Calculated properties

formula & case & theory & remark & result \\
\hline
reaction Ru(EtCp)(dmpd)* → Ru(dmpd)* + (EtCp)* on Ru(0001) precovered with 1.3 dmpd per nm² & 1.59 nm² cell, dmpd: 2,4-dimethylpentadienyl & optB88-vdW//rev-vdW-DF2 & the same calculation in rev-vdW-DF2 missed its lab check on clean surfaces' barriers; the path may rise further; a lower path may have been missed; only an estimate, as no saddle converged & E$_{TS}$ − E$_{IS}$, with the adsorbed reactant as initial state 1.98 eV; apparent activation barrier, referenced to the gas-phase reactant 0.62 eV \\
*CH$_2$C(O)CHC(CH)O → *CH$_2$C(O)CHC(C)O + *H over Rh(100) & - & optB88-vdW//rev-vdW-DF2 & the same calculation in rev-vdW-DF2 missed its lab check & E$_{TS}$ − E$_{IS}$, with the adsorbed reactant as initial state 0.71 eV \\
CH$_3$CH$_2$I(ads) → CH$_2$CH$_2$I(ads) + H(ads) on MeCp-covered Ir(111) (1.9 MeCp/nm²) & slab cell with a surface area of 1.61 nm² & RPBE//rev-vdW-DF2 & further bonds break past the saddle; the reactant is unbound in this method, so this means little & E$_{TS}$ − E$_{IS}$, with the adsorbed reactant as initial state 0.62 eV \\
the reaction MoCp(CO)2(NO)* → MoCp(CO)(NO)* + CO* on Mo(110) precovered with 4.6 NH per nm² & 1.75 nm² cell & rev-vdW-DF2 & this method missed its lab check on clean surfaces' barriers; an adsorbed state may be short-lived & E$_{TS}$ − E$_{IS}$, with the adsorbed reactant as initial state 0.44 eV \\